Relaxed structures from a DFT study of the As vacancy at the Ga core of the Frank partial of vacancy type in GaAs (F-43m)

They can include metastable forms and reference structures, such as a clean host or a free molecule. Learned potentials proposed many of the starting structures, and made any amorphous part.

The defect in the dipole's cell (As307Ga308, charge -1), relaxed in r2SCAN:
615
Lattice="21.3215 -21.2769 -1.8854 20.0624 21.2769 1.9412 0 0 16.0337" pbc="T T T"
As 23.963 -11.877 0.048
Ga 26.283 -11.044 0.025
As 26.279 -8.584 0.025
Ga 21.705 -7.745 0.044
Ga 28.515 -7.59 0.005
As 33.058 -7.435 0.038
Ga 7.867 -6.639 0.043
As 21.726 -5.297 0.046
As 28.514 -5.151 -0.019
Ga 24.023 -4.504 0.004
As 7.918 -4.168 0.032
Ga 10.283 -3.613 -0.032
Ga 3.353 -2.956 0.03
As 3.496 -0.47 0.042
As 19.097 -18.347 0.091
Ga 21.483 -17.584 0.093
As 21.575 -15.12 0.072
Ga 23.933 -14.341 0.058
Ga 16.933 -14.108 0.076
As 16.997 -11.639 0.07
Ga 19.342 -10.948 0.063
Ga 12.43 -10.402 0.078
As 19.382 -8.495 0.06
As 12.45 -7.945 0.09
Ga 14.818 -7.386 0.059
Ga 35.269 -6.255 0.055
As 14.858 -4.954 0.062
Ga 17.206 -4.323 0.068
Ga 30.514 -3.714 0.073
As 35.275 -3.732 0.052
Ga 37.631 -2.854 0.056
As 24.301 -2.089 0.052
As 17.281 -1.906 0.095
Ga 19.607 -1.177 0.08
Ga 12.714 -0.593 0.097
As 37.696 -0.358 0.05
Ga 29.157 -1.706 0.221
Ga 26.688 -1.312 0.172
Ga 14.964 2.12 0.217
As 12.607 1.739 0.87
Ga 9.47 7.581 1.788
As 7.358 6.189 1.938
As 14.094 7.658 1.925
As 9.529 10.042 1.88
Ga 11.682 11.354 1.914
Ga 27.455 -14.285 2.033
As 27.47 -11.781 2.039
Ga 29.677 -10.597 2.013
As 29.745 -8.126 2.029
Ga 25.12 -7.822 2.038
Ga 31.88 -6.735 2.038
As 25.052 -5.365 2.04
Ga 27.345 -4.711 2.019
As 31.87 -4.232 2.039
As 4.507 -3.833 2.032
Ga 6.896 -3.164 2.034
Ga 34.046 -2.919 2.046
Ga 23.119 -1.268 2.048
As 7.175 -0.65 2.023
As 34.026 -0.303 2.041
Ga 4.812 0.319 2.021
Ga 31.776 0.962 2.032
As 23.029 1.166 2.045
Ga 25.349 1.931 2.033
As 4.967 2.821 2.01
As 32.135 3.449 2.022
Ga 7.375 3.611 2.017
Ga 34.518 4.013 2.024
As 25.314 4.344 2.023
As 18.545 4.522 2.043
Ga 27.652 4.928 2.021
Ga 20.836 5.298 2.026
As 34.64 6.507 2.013
As 27.725 7.363 2.005
As 20.85 7.739 1.992
Ga 30.104 7.862 2.008
Ga 23.165 8.475 1.997
Ga 16.341 8.584 1.963
As 30.125 10.322 1.999
As 23.19 10.921 1.982
As 16.309 11.026 1.95
Ga 25.529 11.605 1.989
Ga 18.615 11.865 1.964
As 25.564 14.054 1.977
As 18.638 14.321 1.955
Ga 20.977 15.104 1.966
As 21.045 17.564 1.959
As 22.675 -18.408 2.102
Ga 17.922 -17.499 2.093
As 25.114 -15.147 2.066
As 18.051 -15.019 2.08
Ga 20.411 -14.286 2.077
As 20.466 -11.823 2.067
As 13.547 -11.336 2.071
Ga 22.8 -11.062 2.055
Ga 15.898 -10.714 2.073
As 22.812 -8.606 2.053
As 15.929 -8.262 2.074
As 8.961 -7.565 2.055
Ga 18.277 -7.616 2.067
Ga 11.311 -6.96 2.064
As 18.315 -5.179 2.071
As 11.33 -4.475 2.069
Ga 20.633 -4.442 2.059
Ga 13.741 -4.111 2.067
As 20.776 -2.011 2.062
As 13.725 -1.716 2.076
Ga 16.107 -1.075 2.081
Ga 38.94 0.448 2.051
As 16.267 1.318 2.091
Ga 18.537 2.091 2.062
Ga 13.997 5.265 2.128
As 11.571 4.752 2.536
As 12.751 1.502 3.385
As 10.849 6.892 3.661
Ga 29.157 -1.696 3.847
Ga 26.691 -1.308 3.91
Ga 12.898 8.288 3.905
As 12.888 10.721 3.923
As 15.147 14.251 3.943
As 17.501 17.597 3.948
As 19.963 20.875 3.949
Ga 26.27 -11.041 4.045
As 12.451 -7.934 4.045
Ga 28.488 -7.548 4.023
As 33.062 -7.447 4.034
Ga 30.516 -3.701 3.999
As 35.274 -3.733 4.046
Ga 3.354 -2.959 4.028
As 24.305 -2.089 4.04
Ga 19.606 -1.171 4.045
As 3.5 -0.475 4
Ga 1.158 0.395 3.996
As 30.463 0.41 4.038
Ga 35.334 0.503 4.031
As 26.412 1.093 4.048
Ga 21.886 2.006 4.039
Ga 15.05 2.112 4.026
As 8.556 2.617 4.045
As 35.604 3.037 4.031
Ga 3.744 3.652 3.995
As 28.735 4.121 4.045
As 21.926 4.444 4.034
Ga 31.12 4.47 4.035
Ga 24.235 5.18 4.04
Ga 17.439 5.345 4.044
As 31.208 6.933 4.017
Ga 33.57 7.478 4.019
As 24.276 7.615 4.001
As 17.443 7.778 3.986
Ga 26.614 8.275 3.989
Ga 19.74 8.583 3.997
As 26.643 10.711 3.987
As 19.751 11.032 3.975
Ga 29.017 11.25 4
Ga 15.132 11.775 3.952
Ga 22.078 11.795 3.983
As 22.121 14.253 3.972
Ga 24.475 14.969 3.983
Ga 17.465 15.129 3.956
Ga 19.868 18.398 3.957
As 19.098 -18.348 4.101
Ga 21.484 -17.587 4.106
As 21.574 -15.123 4.084
Ga 23.93 -14.344 4.074
Ga 16.933 -14.112 4.083
As 23.955 -11.879 4.063
As 16.997 -11.643 4.075
Ga 19.343 -10.949 4.074
Ga 12.436 -10.391 4.06
As 26.27 -8.579 4.051
As 19.384 -8.496 4.071
Ga 21.707 -7.746 4.067
Ga 14.817 -7.367 4.084
Ga 7.86 -6.635 4.059
Ga 35.27 -6.256 4.053
As 21.73 -5.298 4.066
As 28.499 -5.117 4.068
As 14.849 -4.929 4.092
Ga 24.028 -4.504 4.084
Ga 17.202 -4.32 4.074
As 7.904 -4.161 4.063
Ga 37.63 -2.853 4.061
As 17.28 -1.902 4.061
Ga 12.718 -0.784 4.132
As 37.695 -0.357 4.052
Ga 8.25 0.114 4.147
As 19.581 1.261 4.087
As 15.175 4.505 4.086
Ga 10.273 -3.639 4.176
Ga 11.032 3.097 4.25
As 10.359 -1.219 4.814
Ga 28.611 1.827 4.785
Ga 9.554 7.341 5.782
As 9.593 9.894 5.826
Ga 29.708 -10.643 5.945
As 7.346 6.152 5.899
As 13.996 7.526 5.936
Ga 11.681 11.333 5.922
Ga 27.49 -14.307 6.046
As 27.487 -11.8 6.035
As 29.766 -8.157 5.992
Ga 31.878 -6.718 6.016
As 31.841 -4.208 6.015
As 4.47 -3.848 6.042
Ga 34.049 -2.948 6.045
As 20.72 -2.023 6.049
Ga 23.056 -1.267 6.016
As 34.105 -0.342 6.045
Ga 4.666 0.339 6.03
Ga 31.88 0.829 6.019
As 22.958 1.16 6.046
Ga 25.243 1.884 6.031
As 4.95 2.822 5.999
As 32.135 3.386 6.023
Ga 7.375 3.603 6.016
Ga 34.504 4.006 6.033
As 25.349 4.324 6.025
Ga 27.673 5.057 6.027
Ga 20.818 5.286 6.038
As 34.64 6.5 6.026
As 27.709 7.457 6.013
As 20.862 7.73 5.997
Ga 30.106 7.879 6.015
Ga 16.254 8.515 5.98
Ga 23.174 8.478 6.001
As 30.132 10.335 6.007
As 23.19 10.921 5.989
As 16.284 10.978 5.961
Ga 25.534 11.586 5.997
Ga 18.594 11.841 5.974
As 25.563 14.04 5.99
As 18.628 14.304 5.963
Ga 20.97 15.094 5.972
As 21.043 17.558 5.962
As 22.686 -18.407 6.114
Ga 17.921 -17.497 6.101
As 25.132 -15.148 6.075
As 18.051 -15.015 6.09
Ga 20.41 -14.28 6.086
As 20.472 -11.816 6.078
As 13.534 -11.318 6.077
Ga 22.806 -11.044 6.069
Ga 15.894 -10.73 6.079
As 22.837 -8.586 6.069
As 15.925 -8.284 6.076
Ga 25.144 -7.76 6.063
As 8.975 -7.572 6.061
Ga 18.269 -7.625 6.075
Ga 11.36 -7.09 6.077
As 25.158 -5.315 6.073
As 18.299 -5.19 6.076
As 11.415 -4.661 6.083
Ga 20.613 -4.454 6.066
Ga 27.401 -4.341 6.115
Ga 13.752 -4.008 6.098
Ga 6.838 -3.166 6.064
As 13.87 -1.565 6.137
Ga 16.223 -1.032 6.079
As 6.926 -0.635 6.084
Ga 38.948 0.447 6.057
As 16.068 1.371 6.132
Ga 18.403 2.106 6.074
As 18.515 4.533 6.068
Ga 13.903 5.077 6.073
As 27.73 -1.929 6.223
As 12.111 3.435 6.385
As 10.392 -1.183 7.342
Ga 28.607 1.821 7.262
As 10.704 6.87 7.837
Ga 12.832 8.208 7.931
As 12.873 10.668 7.927
As 15.139 14.244 7.947
Ga 26.286 -11.039 8.046
Ga 28.545 -7.608 8.031
As 33.058 -7.44 8.022
As 7.919 -4.168 8.048
Ga 10.283 -3.613 7.984
Ga 3.352 -2.956 8.047
Ga 29.504 -1.711 8.038
Ga 8.339 0.21 7.963
Ga 1.154 0.396 8.035
As 30.515 0.482 8.043
As 26.393 1.155 8.048
As 19.577 1.256 8.049
As 8.586 2.826 8.044
As 35.605 3.036 8.038
Ga 3.764 3.652 8.005
As 28.728 4.117 8.015
As 21.929 4.445 8.036
Ga 31.117 4.464 8.015
Ga 24.234 5.186 8.007
As 31.206 6.929 8.017
Ga 33.564 7.489 8.023
As 24.272 7.619 8.01
As 17.45 7.777 7.982
Ga 26.611 8.273 8.033
Ga 19.746 8.579 7.992
As 26.639 10.707 8.013
As 19.75 11.028 7.981
Ga 29.012 11.247 8.011
Ga 15.111 11.759 7.954
Ga 22.075 11.789 7.991
As 22.111 14.245 7.981
Ga 24.46 14.958 7.988
Ga 17.46 15.126 7.961
As 17.504 17.597 7.952
Ga 19.875 18.4 7.964
As 19.988 20.879 7.955
As 19.096 -18.347 8.108
Ga 21.483 -17.583 8.11
As 21.576 -15.119 8.089
Ga 23.934 -14.339 8.076
Ga 16.936 -14.107 8.094
As 23.967 -11.876 8.067
As 16.996 -11.64 8.087
Ga 19.34 -10.951 8.082
Ga 12.428 -10.404 8.094
As 26.297 -8.584 8.052
As 19.376 -8.501 8.08
As 12.446 -7.948 8.106
Ga 21.697 -7.754 8.073
Ga 14.814 -7.388 8.075
Ga 7.867 -6.639 8.06
Ga 35.268 -6.258 8.062
As 21.708 -5.311 8.072
As 28.556 -5.211 8.054
As 14.852 -4.956 8.077
Ga 24.008 -4.539 8.07
Ga 17.198 -4.326 8.081
Ga 30.588 -3.835 8.088
As 35.278 -3.736 8.053
Ga 37.633 -2.855 8.066
As 24.078 -2.108 8.073
As 17.266 -1.908 8.095
Ga 19.586 -1.175 8.063
Ga 26.328 -1.226 8.102
Ga 12.72 -0.593 8.111
As 3.494 -0.47 8.059
As 37.7 -0.359 8.063
Ga 35.341 0.502 8.059
Ga 21.877 2.008 8.05
As 15.116 4.523 8.119
Ga 17.396 5.346 8.079
Ga 14.966 2.118 8.233
Ga 10.731 4.364 8.157
As 12.609 1.738 8.887
Ga 9.47 7.582 9.793
As 14.09 7.662 9.941
As 9.528 10.042 9.88
Ga 11.682 11.352 9.914
Ga 27.457 -14.289 10.05
Ga 29.689 -10.623 10.029
As 29.774 -8.17 10.046
Ga 27.427 -4.379 10.041
As 4.506 -3.833 10.049
As 27.717 -1.951 10.049
As 7.175 -0.65 10.039
Ga 4.812 0.318 10.037
Ga 31.851 0.975 10.049
As 4.967 2.82 10.026
As 32.145 3.462 10.039
Ga 7.375 3.611 10.033
Ga 34.526 4.02 10.041
As 25.298 4.373 10.041
Ga 27.648 4.925 10.038
Ga 20.837 5.295 10.043
As 7.359 6.188 9.952
As 34.643 6.51 10.03
As 27.723 7.361 10.022
As 20.85 7.737 10.01
Ga 30.102 7.857 10.025
Ga 23.165 8.473 10.014
Ga 16.34 8.584 9.979
As 30.124 10.318 10.016
As 23.189 10.92 9.999
As 16.305 11.026 9.966
Ga 25.528 11.605 10.006
Ga 18.612 11.864 9.981
As 25.564 14.054 9.995
As 18.634 14.32 9.972
Ga 20.974 15.103 9.983
As 21.043 17.563 9.976
As 22.674 -18.409 10.119
Ga 17.923 -17.498 10.112
As 25.115 -15.149 10.083
As 18.054 -15.017 10.098
Ga 20.414 -14.281 10.094
As 20.475 -11.817 10.084
As 27.475 -11.79 10.055
As 13.542 -11.341 10.088
Ga 22.811 -11.046 10.073
Ga 15.893 -10.72 10.091
As 22.841 -8.589 10.07
As 15.919 -8.268 10.091
Ga 25.152 -7.764 10.055
As 8.961 -7.565 10.072
Ga 18.265 -7.623 10.084
Ga 11.311 -6.96 10.081
Ga 31.913 -6.793 10.055
As 25.164 -5.317 10.058
As 18.293 -5.187 10.088
As 11.329 -4.475 10.086
Ga 20.607 -4.455 10.076
As 31.936 -4.307 10.055
Ga 13.739 -4.111 10.084
Ga 6.896 -3.164 10.05
Ga 34.07 -2.945 10.063
As 20.669 -2.019 10.079
As 13.729 -1.715 10.093
Ga 22.963 -1.245 10.065
Ga 16.113 -1.075 10.098
As 34.056 -0.318 10.058
Ga 38.938 0.449 10.068
As 22.991 1.182 10.062
As 16.267 1.317 10.11
Ga 25.298 1.969 10.05
Ga 18.536 2.088 10.079
As 18.546 4.519 10.061
Ga 13.997 5.267 10.145
As 11.569 4.756 10.553
As 12.753 1.503 11.403
As 10.844 6.899 11.675
Ga 12.893 8.296 11.92
As 12.877 10.731 11.938
Ga 28.521 -7.578 12.035
As 28.543 -5.19 12.033
Ga 30.588 -3.833 12.019
Ga 3.352 -2.959 12.045
Ga 26.332 -1.232 12.007
As 3.499 -0.475 12.017
Ga 1.156 0.395 12.013
Ga 15.051 2.113 12.047
Ga 3.744 3.651 12.012
As 31.205 6.926 12.036
Ga 33.566 7.473 12.038
As 24.274 7.619 12.023
As 17.441 7.778 12.003
Ga 26.613 8.275 12.006
Ga 19.739 8.582 12.015
As 26.642 10.711 12.004
As 19.749 11.031 11.992
Ga 29.017 11.249 12.017
Ga 15.125 11.776 11.968
Ga 22.076 11.794 12
As 15.139 14.252 11.959
As 22.12 14.252 11.989
Ga 24.473 14.969 12
Ga 17.459 15.129 11.972
As 17.495 17.598 11.965
Ga 19.865 18.397 11.974
As 19.962 20.875 11.965
As 19.098 -18.348 12.12
Ga 21.485 -17.586 12.124
As 21.575 -15.122 12.102
Ga 23.931 -14.343 12.09
Ga 16.932 -14.115 12.099
As 23.959 -11.879 12.079
As 16.995 -11.647 12.092
Ga 19.34 -10.954 12.088
Ga 26.274 -11.039 12.059
Ga 12.434 -10.393 12.077
As 26.289 -8.582 12.058
As 19.377 -8.504 12.085
As 12.449 -7.936 12.062
Ga 21.699 -7.756 12.072
As 33.064 -7.454 12.082
Ga 14.813 -7.369 12.101
Ga 7.86 -6.635 12.076
Ga 35.27 -6.261 12.078
As 21.712 -5.313 12.074
As 14.843 -4.931 12.111
Ga 24.012 -4.542 12.053
Ga 17.194 -4.322 12.095
As 7.904 -4.16 12.08
As 35.278 -3.737 12.078
Ga 37.632 -2.854 12.085
As 24.08 -2.111 12.053
As 17.267 -1.904 12.095
Ga 29.503 -1.711 12.065
Ga 19.586 -1.168 12.095
As 37.698 -0.357 12.073
As 30.516 0.481 12.054
Ga 35.339 0.504 12.057
As 26.392 1.15 12.052
As 19.571 1.262 12.113
Ga 21.873 2.011 12.072
As 8.556 2.617 12.061
As 35.605 3.038 12.051
As 28.729 4.109 12.06
As 21.922 4.447 12.059
As 15.174 4.507 12.104
Ga 31.116 4.461 12.061
Ga 24.229 5.186 12.071
Ga 17.439 5.344 12.063
Ga 10.274 -3.638 12.193
Ga 12.723 -0.783 12.153
Ga 8.252 0.114 12.164
Ga 11.032 3.098 12.266
As 10.362 -1.218 12.832
Ga 28.607 1.818 12.831
Ga 9.556 7.34 13.806
As 27.736 -1.928 13.889
As 7.347 6.15 13.917
As 9.595 9.889 13.856
Ga 29.711 -10.646 13.982
As 29.77 -8.162 14.027
Ga 27.403 -4.341 13.988
Ga 4.666 0.339 14.046
As 4.95 2.822 14.015
Ga 7.375 3.603 14.034
Ga 27.673 5.055 14.043
As 34.638 6.498 14.044
As 13.99 7.532 13.953
As 27.709 7.455 14.029
As 20.861 7.731 14.017
Ga 30.105 7.878 14.033
Ga 16.251 8.517 13.996
Ga 23.173 8.478 14.024
As 30.131 10.334 14.024
As 23.19 10.922 14.008
As 16.279 10.98 13.977
Ga 11.683 11.328 13.953
Ga 25.534 11.586 14.014
Ga 18.59 11.842 13.991
As 25.563 14.041 14.007
As 18.624 14.305 13.98
Ga 20.967 15.095 13.989
As 21.041 17.558 13.979
As 22.686 -18.407 14.131
Ga 17.92 -17.497 14.12
As 25.133 -15.148 14.091
As 18.051 -15.015 14.107
Ga 20.41 -14.28 14.103
Ga 27.492 -14.308 14.064
As 20.472 -11.816 14.093
As 27.488 -11.801 14.052
As 13.534 -11.317 14.094
Ga 22.806 -11.044 14.081
Ga 15.894 -10.73 14.095
As 22.838 -8.586 14.075
As 15.925 -8.284 14.093
Ga 25.145 -7.76 14.055
As 8.975 -7.572 14.078
Ga 18.269 -7.625 14.09
Ga 11.36 -7.089 14.094
Ga 31.88 -6.721 14.073
As 25.16 -5.314 14.05
As 18.298 -5.19 14.093
As 11.415 -4.661 14.101
Ga 20.612 -4.454 14.08
As 31.841 -4.211 14.091
Ga 13.752 -4.009 14.119
As 4.47 -3.848 14.058
Ga 6.838 -3.166 14.081
Ga 34.049 -2.95 14.079
As 20.72 -2.024 14.104
Ga 23.056 -1.268 14.11
Ga 16.223 -1.032 14.114
As 6.927 -0.635 14.1
As 34.104 -0.343 14.071
Ga 38.948 0.447 14.079
Ga 31.877 0.824 14.081
As 22.958 1.159 14.074
Ga 25.244 1.88 14.07
Ga 18.404 2.106 14.103
As 32.134 3.382 14.056
Ga 34.503 4.004 14.054
As 25.35 4.321 14.052
As 18.515 4.534 14.089
Ga 13.9 5.082 14.09
Ga 20.818 5.286 14.064
As 13.87 -1.565 14.163
As 16.068 1.371 14.154
As 12.109 3.44 14.402
Ga 28.609 1.824 15.309
As 10.39 -1.183 15.36
As 10.702 6.872 15.861
Ga 8.337 0.21 15.98
Ga 3.765 3.652 16.021
As 28.733 4.124 16.031
Ga 31.119 4.469 16.039
Ga 24.24 5.179 16.036
As 31.207 6.933 16.036
Ga 33.564 7.49 16.041
As 24.274 7.614 16.031
As 17.449 7.779 15.998
Ga 12.831 8.208 15.955
Ga 26.612 8.272 16.05
Ga 19.745 8.581 16.009
As 12.873 10.669 15.958
As 26.639 10.707 16.029
As 19.75 11.03 15.997
Ga 29.012 11.248 16.027
Ga 15.111 11.76 15.976
Ga 22.075 11.791 16.008
As 15.139 14.244 15.972
As 22.111 14.247 15.997
Ga 24.46 14.959 16.004
Ga 17.46 15.126 15.982
As 17.504 17.597 15.975
Ga 19.875 18.4 15.983
As 19.988 20.879 15.974
Ga 1.156 0.396 16.052
As 30.459 0.405 16.062
Ga 35.334 0.501 16.085
As 26.413 1.089 16.053
As 19.587 1.255 16.074
Ga 21.891 2.004 16.084
As 8.586 2.826 16.062
As 35.605 3.034 16.057
As 21.933 4.442 16.06
As 15.114 4.525 16.134
Ga 17.393 5.349 16.097
Ga 10.73 4.366 16.177
